Simulation summary

* AuO₂Sr (space group C2/m, #12), temperature: 300, carriers: electrons, doping: 19: r2SCAN μe (AMSET, 300 K, second-best axis) 17 cm²/(V s), fraction of electron scattering due to polar phonons in the pure crystal at room temperature 100 %, polar optical phonon scattering rate of electrons in the pure crystal at room temperature 128.9 per ps, μe (n = 10¹⁹ cm⁻³, 300 K, AMSET) 36 cm²/(V s), electrical conductivity σ calculated with AMSET for 10¹⁹ cm⁻³ electron doping at room temperature 57 S/cm, n-type PF_max at room temperature (AMSET, best axis) 18.7 μW/(cm K²)
* CaGeSr (space group Pnma, #62), temperature: 300, carriers: electrons, doping: 19: r2SCAN μe (AMSET, 300 K, second-best axis) 53 cm²/(V s), fraction of electron scattering due to polar phonons in the pure crystal at room temperature 98 %, polar optical phonon scattering rate of electrons in the pure crystal at room temperature 52.6 per ps, μe (n = 10¹⁹ cm⁻³, 300 K, AMSET) 180 cm²/(V s), electrical conductivity σ calculated with AMSET for 10¹⁹ cm⁻³ electron doping at room temperature 289 S/cm, n-type PF_max at room temperature (AMSET, best axis) 22.3 μW/(cm K²)